First-principles data

* Ga6PAs5(100) surface [C2], film thickness 11.9 Å: PBEsol+D3(BJ) (remark: doubtful: it includes the strain energy of another functional's geometry) surface energy σ 0.97 J/m2
* HfNb2Ge [Cmcm], (001) surface, 6.1 Å film: PET-OMat-S (machine-learned potential) surface energy σ 2.13 J/m2